Calculated properties

| Compound | Space group | System | Theory | Remark | Result |
|---|---|---|---|---|---|
| reaction SiH3N(CH3)2* → SiH2N(CH3)2* + H* on Si-terminated IrSi(011) (axes b < a < c) precovered with 3.8 N(CH3)2 per nm² | - | 1.57 nm² surface supercell | rev-vdW-DF2 | this method missed its lab check on clean surfaces' barriers; the layer rearranges into a higher form than its reference, and a lower one may exist; the clean surface's value is doubtful | transition-state energy relative to that on the clean surface, both referenced to the gas phase 1.23 eV |
| aqueous-phase Si-O bond breaking of the silylated oxide or low-k film cluster model Si(CH$_2$CH$_2$CF$_3$)(CH$_3$)$_2$-OSiH$_3$ by HF | - | 3 extra explicit H2O, [etchant] = 1 M, associative pathway | r²SCAN-D4/SMD//B3LYP-D4 | this method missed its lab check | Gibbs energy of activation at 25 °C taken as the largest increase from the reactants or any preceding minimum 102.3 kJ/mol; log10 of the Eyring rate constant per bond (s⁻¹) at 25 °C and 1 M etchant -5.1 |
| lone S atom on freestanding monolayer h-BN hosting a 21.8° tilt boundary of 5–7 rings with homonuclear B–B bonds | - | the defect, once relaxed, is different on its two sides, one of which is termed upper | transition-state theory on HSE06-D3(BJ) on r²SCAN+rVV10 geometries | not checked against measurements; bonds of the sheet break open; a lower site may be missing; the atom probably desorbs more easily than it passes; rough, by a factor of ten or more; no tunnelling | log10 of the escape rate through the sheet in s⁻¹ from where it lands coming from above, T = 25 °C -69.9; log10 of the escape rate through the sheet in s⁻¹ from where it lands coming from above, T = 400 °C -23.9 |
| O vacancy in amorphous In-Ga-Sn-Zn oxide (In:Ga:Sn:Zn = 2:1:1:2) | - | average over sites | r²SCAN + transition-state theory | a learned potential made the glass; not checked against measurements; leaves out hops that are too fast for the theory, which lowers the mean | log10 of the vacancy jump rate in Hz at 100 °C, lowest-barrier jump, charge state +2 4.5; log10 of the vacancy jump rate in Hz at 250 °C, lowest-barrier jump, charge state +2 6.8; log10 of the vacancy jump rate in Hz at 400 °C, lowest-barrier jump, charge state +2 8.1 |
| hydroxylated β-Ga$_2$O$_3$(010) surface with 5.8 terminal and 5.8 bridging OH groups per nm² | - | C atom (in C2F3O2; bonded to 3 F and C) of the adsorbed product of the step OH* + CF3COOH → O2CCF3* + H2O, surface concentration Γ = 0.73 nm⁻² | r²SCAN ΔSCF on r²SCAN+rVV10 geometries | not checked against measurements; the product may have lower forms | C 1s core-level shift with respect to C bound to 3 F and another C in gaseous CF$_3$COOH -1.42 eV; initial-state contribution to the C 1s core-level shift relative to C bonded to 3 F and C in gas-phase CF$_3$COOH -0.36 eV; relaxation contribution to the C 1s chemical shift, referenced to carbon bonded to 3 F and one C in the free CF$_3$COOH molecule -1.06 eV |
| orthorhombic Hf0.5Zr0.5O2(100) on amorphous SiO2 | - | O atom (bonded to 1 Si at 1.59 Å and 1 Hf at 2.03 Å with an angle of 100°; 4.5 Å from the defect's centre; 0.8 Å into the amorphous SiO2 from the interface) at an O vacancy (charge 0; 0.4 Å into the orthorhombic Hf0.5Zr0.5O2 from the interface) in a stack | HSE06 | one small model of the interface; the alloy is an ordered stand-in | ground-state IAO charge of O -0.87 e |
| near-interface hydrogen interstitial in a-SiO$_2$/ML-MoS$_2$ | - | within amorphous SiO$_2$, 7.7 Å off interface 2, attached to 1 O in charge state q = +1, to 1 Si in charge state q = -1 | HISS | one site in one model; one charge is only metastable; the same calculation in HSE06 missed its lab check | E(+1/0) − E$_v$, 1L-MoS$_2$ 2.83 eV; E(+1/-1) − E$_v$, 1L-MoS$_2$ 2.20 eV |
| Si–C bond cleavage in the SiC or SiCO cluster model Si(OH)$_3$-CH$_2$SiH$_3$ by HF in aqueous solution | - | with 6 extra explicit water molecules and 1 M etchant, via an associative route other than the lowest route identified | ωB97M-V/C-PCM//B3LYP-D4 | this method missed its lab check | Gibbs energy of activation at 25 °C taken as the largest increase from the reactants or any preceding minimum 176.7 kJ/mol |
| one adsorbed In atom on an W(211) substrate | - | - | r²SCAN+rVV10 | this method missed its lab check on metal adatoms; the program warned about an electronic state; the slab's magnetism may be an artefact | adatom adsorption energy E$_{ads}$ (gas-phase atom as zero, negative if bound) -4.062 eV |
| gas-phase dissociative ionization e⁻ + Ta(CH2SiMe3)Cl4 → Ta(CH2SiMe3)Cl3⁺ + Cl + 2 e⁻ | - | - | ωB97M-V//ωB97X-D3(BJ) | not checked against measurements | thermochemical onset at 0 K 10.34 eV |
| slab model of the orthorhombic Pca21 Hf$_{0.5}$Zr$_{0.5}$O$_2$ (010) surface (free-standing, 6 cation layers) | - | polarization along c, alternating Hf and Zr planes, 1 O per 27 Å² cell on each surface replaced by 2 Cl each | r²SCAN+rVV10 | not checked against measurements; the bare film is only metastable | oxygen-to-chlorine substitution energy of the bare film per O replaced by 2 Cl (reactant HCl, byproduct H$_2$O, negative if favorable) -1.700 eV; shift in bulk-based ionization potential from the bare-slab value (averaged over both surfaces) 1.16 eV |
| reconstructed bare β-Si$_3$N$_4$(0001) | - | one impact of a neutral 25 eV He atom, incidence along the surface normal, lateral distance 1.78 Å to the N atom 0.8 Å below the top and 0.46 Å to the Si atom 1.9 Å below the top, slab temperature 0 K, at peak projectile force | r²SCAN molecular dynamics | the pseudopotentials make the closest collision's repulsion too low; one trajectory, not a mean | projectile–Si nearest-neighbor distance 0.89 Å; projectile depth d below the host's uppermost atom (d < 0 above it) 1.26 Å; projectile kinetic energy E$_k$ 7.62 eV |
| pristine Si$_{0.5}$Ge$_{0.5}$(100) in the p(2×2) asymmetric-dimer configuration | - | one impact of a neutral 35 eV Ar atom, impact along the surface normal, aimed at 0.1 Å from the centre of the broadest gap between the top-lying atoms, b = 0.51 Å relative to Ge 2.9 Å below the top and b = 1.52 Å relative to Ge 4.3 Å below the top, slab at 0 K, depths from the host's highest atom, sign negative above it | r²SCAN molecular dynamics | one trajectory, not a mean | lattice kinetic energy of the slab at time 33.8 fs 6.15 eV; lattice kinetic energy of the slab at time 35.4 fs 9.30 eV; lattice kinetic energy of the slab at time 64.6 fs 16.10 eV; lattice kinetic energy of the slab at time 102.1 fs 11.47 eV; lattice kinetic energy of the slab at time 123.3 fs 6.50 eV; lattice kinetic energy of the slab at time 154.6 fs 5.94 eV |
| diamond cubic Si | Fd$\bar{3}$m, No. 227 | $\mathrm{Au_{Si}}$-$\mathrm{C_{i}}$ complex, spin magnetic moments of 1 and 0 μB in charge states 0 and -1, respectively | r²SCAN | the spin is unsure; the same atoms are lower as another defect; may be a broken-symmetry spin state; such energies were too low in their lab check | E$_{em}$ for electron capture at q = 0 (vertical, if radiative) 0.31 eV; vertical photoionization energy for electron emission from charge state -1 0.43 eV; vertical transition energy for radiative hole capture, initial charge state -1 0.35 eV; vertical photoionisation energy for hole release from charge state 0 0.47 eV |
| gas-phase dissociation CrO2(OH)(OiPr)⁻ → CrO2(OiPr)⁻ + OH | - | - | ωB97M-V//ωB97X-D3(BJ) | not checked against measurements; the double hybrid and the other functionals disagree | 0 K dissociation energy 3.45 eV |
| bilayer of a-HfO$_2$ on top of a-InGa$_3$Zn$_2$O$_8$ | - | Hf atom (bonded to 5 O at 1.94 to 2.41 Å and 1 F at 1.99 Å; bonded to the added F; 0.6 Å into the amorphous HfO2 from the interface) at an O vacancy with added F (charge +1; 1.1 Å into the amorphous InGa3Zn2O8 from the interface) in a stack | PBEsol ΔSCF on HSE06 geometries | atoms' shifts narrowly missed their lab check; one small model of the interface; includes a wider rearrangement of the stack; the frozen core made Hf's shifts 21% too large in test molecules | ΔBE (Hf 4f, same atom, with defect minus without) -0.32 eV; Hf 4f core-level shift in the initial-state approximation, with respect to the same atom in the absence of the defect -0.46 eV; final-state relaxation contribution to the Hf 4f BE shift vs. the same atom with no defect 0.14 eV |
| GaF3(01-12) at its fivefold site | - | reaction Ga* + CO(g) → Ga(CO)* at a top Ga atom (originally bonded to 5 F), 2.01 nm² cell | ωB97M-V//r²SCAN+rVV10 | not checked against measurements | energy change on ligand uptake -0.87 eV |
| H$_2$ adsorbate on the Al/Ru-terminated RuAl(110) facet | - | - | rev-vdW-DF2 | this method missed its lab check on binding energies | ΔG$_{ads}$ (harmonic approximation, 200 °C, 10 Pa) 0.16 eV; ΔG$_{ads}$ (harmonic approximation, 300 °C, 10 Pa) 0.35 eV; ΔG$_{ads}$ (harmonic approximation, 400 °C, 10 Pa) 0.54 eV |
| wurtzite GaN | - | $\mathrm{Al_{Ga}}$-$\mathrm{Cd_{Ga}}$ complex, q = 0, S = 1/2, approximate Cs symmetry | DD-PBE0 on HSE06 geometries | - | integrated spin density summed over all Al sites 0.00 electrons; integrated spin density summed over all Cd sites 0.04 electrons; integrated spin density summed over all Ga sites -0.02 electrons; integrated spin density summed over all N sites 0.98 electrons |
| an extra W atom in amorphous Al3O3N | - | charge +2, Fermi level at mid-gap, mean over cells' lowest sites | PBEsol on r²SCAN geometries | not checked against measurements; a learned potential made the glass; the glass settled further in some cells | solution energy with bulk tungsten as the reference state 4.84 eV; solution energy referenced to the isolated W atom -4.31 eV |
| amorphous Y2O3 | - | one Ar atom, at one cell's bottleneck, centred 1.89 Å from the nearest atom of the undisturbed glass, closest contact Ar to O 2.43 Å | r²SCAN on r²SCAN+rVV10 geometries | not checked against measurements; a learned potential made the glass; bonds of the glass change; the gas only turns or shifts at the saddle; the barrier is only a lower bound for its path; a lower path may be missing | permeation barrier (highest point on the lowest-barrier path through the glass, relative to the free gas) 4.28 eV; bottleneck energy of the easiest diffusion path through the glass, relative to the most stable site 2.91 eV |
| perovskite SrZrO3 with 1 Mg for Zr and 1 W for Zr in 8 formula units | - | lowest arrangement found, stress-free, space group P-1, pseudocubic axes a ≤ b ≤ c, single domain at 0 K and fixed strain | PBEsol | the same calculation in r2SCAN+rVV10 missed its lab check; its force constants are noisier than usual | isotropic average of the static dielectric tensor 46.7; static κ along the a axis 50.7; static relative permittivity along the b axis 51.6; ε$_c$(0) 37.8 |
| non-crystalline HfO$_2$ bearing 6.7 OH nm⁻², then with Cl in place of OH at 1.7 nm⁻² | - | recoil ejection of Cl from the surface, PKA: Cl with 2 Cl–Hf bonds to the surface, depth from topmost atom: 2.32 Å, E$_{PKA}$ = 6.859 eV, direction: outward normal, cell: 1.19 nm², temperature: 0 K, one trajectory | r²SCAN molecular dynamics | a learned potential made the glass | height gained by the chlorine atom after 71.74 fs 3.52 Å |
| initially bare Ru(10-10), after adsorbing 2.2 H per nm² | - | reaction 1/2 H2(g) → H(surface), 0.92 nm² cell | rev-vdW-DF2//r²SCAN+rVV10 | r2SCAN+rVV10 missed its lab check; its electronic state is in doubt; r2SCAN+rVV10's magnetism here may be an artefact | mean ΔE$_{rxn}$ from zero up to this coverage -0.55 eV; average reaction energy from 1.1 per nm² to this coverage -0.56 eV |